Simulation summary

Calculations on Sr2SiGeH12 in R-3m with DFT-PBEsol yield an elastic constant C44 of 10.79 GPa, a highest zone-centre vibration of the computed cell of 1837 cm⁻¹, a Poisson's ratio (Hill average) of 0.275, a longitudinal speed of sound in a polycrystal of 5.026 km/s, a transverse speed of sound in a polycrystal of 2.800 km/s and an elastic Debye temperature of 436.1 K. With PET-OMAD-S (machine-learned potential), we obtain for Mg2Hf2Pt4Sb3As in C2 a formation energy of -0.82 eV/atom. With DFT-PBEsol, we obtain for a (010)-oriented surface of CsK2Cl3 in Immm (9.8 Å film) a surface energy of 0.10 J/m2. With DFT-PBEsol, we obtain for tungsten incorporated on the vanadium sublattice (W_V) in VNi2Ga in I4/mmm (1 in 8) a substitution energy of 1.01 eV. Calculations on a (010)-oriented surface of ordered Ba0.5Ca0.5O in Pnma (5.5 Å film) with DFT-PBEsol yield an electron affinity of 1.09 eV. With BEEF-vdW, we obtain for a neutral lutetium monovacancy (V_Lu) (site 2 of 2) in CaLu2Po4 in P2/m (28-atom cell) a computed widest gap near the Fermi level of 0.680 eV and a computed gap between filled and empty levels of 0.000 eV. With GAM, we obtain for oxygen incorporated on the fluorine sublattice (O_F) (site 1 of 3) in ZnInF5 in C2/c (1 in 20) a computed gap between filled and empty levels of 1.111 eV. Calculations on a neutral molybdenum monovacancy (V_Mo) (site 2 of 3) in NbMo3SSe7 in P3m1 (36-atom cell, from the pure elements) with PET-OMat-S (machine-learned potential) (remark: doubtful: it includes the strain energy of another functional's geometry) yield a formation energy of 4.96 eV.